Simulation summary

- germanium (No. 227), in tension along [100], other stresses relaxed: DFT (r2SCAN) bond length d of the most stretched Ge–Ge pair at a tensile strain of 12.5% 2.531 Å, bond length d of the most stretched Ge–Ge pair at a tensile strain of 15% 2.549 Å, bond length d of the most stretched Ge–Ge pair at a tensile strain of 17.5% 2.568 Å, bond length d of the most stretched Ge–Ge pair at a tensile strain of 20% 2.586 Å, bond length d of the most stretched Ge–Ge pair at a tensile strain of 22.5% 2.605 Å, bond length d of the most stretched Ge–Ge pair at a tensile strain of 25% 2.623 Å